DFT-r2SCAN predicts that AlMo4 (I4/m, No. 87) has a main component V_zz of the EFG tensor at Mo of -3.10 ×10²¹ V/m², a (V_xx − V_yy)/V_zz at the Mo site of 0.68, a magnitude of the Mo quadrupole coupling constant of 1.65 MHz, a highest Mo NQR frequency of 0.460 MHz, a main component V_zz of the EFG tensor at Al of 1.04 ×10²¹ V/m² and a (V_xx − V_yy)/V_zz at the Al site of 0.00. DFT-r2SCAN predicts that RhFeAs4 (P2/m, No. 10) has a main component V_zz of the EFG tensor at Fe of 7.12 ×10²¹ V/m², a (V_xx − V_yy)/V_zz at the Fe site of 0.94, a main component V_zz of the EFG tensor at Rh of 8.85 ×10²¹ V/m² and a (V_xx − V_yy)/V_zz at the Rh site of 0.82. r2SCAN+rVV10 predicts that HgAg2GeSe4 (I-42m, No. 121) has a main component V_zz of the EFG tensor at Se of 28.0 ×10²¹ V/m² and a (V_xx − V_yy)/V_zz at the Se site of 0.70. DFT-r2SCAN gives AuNiSr2 (Amm2, No. 38) a main component V_zz of the EFG tensor at Ni of 1.79 ×10²¹ V/m², a (V_xx − V_yy)/V_zz at the Ni site of 0.17, a magnitude of the Ni quadrupole coupling constant of 7.00 MHz and a highest Ni NQR frequency of 3.52 MHz. DFT-r2SCAN gives InMg4La15 (P4/mmm, No. 123) a main component V_zz of the EFG tensor at In of -0.02 ×10²¹ V/m². r2SCAN+rVV10 predicts that Na4Ca2SiAs4 (Cc) has a main component V_zz of the EFG tensor at Si of -0.92 ×10²¹ V/m² and a (V_xx − V_yy)/V_zz at the Si site of 0.77. r2SCAN+rVV10 gives CoNiP2S6 (C2, No. 5) a main component V_zz of the EFG tensor at Ni of -0.44 ×10²¹ V/m², a (V_xx − V_yy)/V_zz at the Ni site of 0.64, a magnitude of the Ni quadrupole coupling constant of 1.73 MHz, a highest Ni NQR frequency of 0.920 MHz, a main component V_zz of the EFG tensor at Co of 11.2 ×10²¹ V/m² and a (V_xx − V_yy)/V_zz at the Co site of 0.04. r2SCAN+rVV10 gives HgIn2SnI4 (C2/m) a main component V_zz of the EFG tensor at In of 3.71 ×10²¹ V/m², a (V_xx − V_yy)/V_zz at the In site of 0.34, a magnitude of the In quadrupole coupling constant of 69.2 MHz, a highest In NQR frequency of 11.4 MHz, a main component V_zz of the EFG tensor at Sn of 1.03 ×10²¹ V/m² and a (V_xx − V_yy)/V_zz at the Sn site of 0.89.